DFT results

| crystal | case | theory | remark | harmonic O-H stretch wavenumber [cm-1] | O-H bond length [Å] | Bader charge of H [e] |
|---|---|---|---|---|---|---|
| interstitial H in amorphous InGaZnO4 of low density (5.53 g/cm³) | charge -1, as a hydroxyl whose O is bonded to Zn at 1.93 Å, Ga at 1.96 Å, with the next O 1.83 Å from H | r²SCAN | a learned potential made the glass; this method's wavenumbers just missed their lab check | 3388 | 0.981 | 0.61 |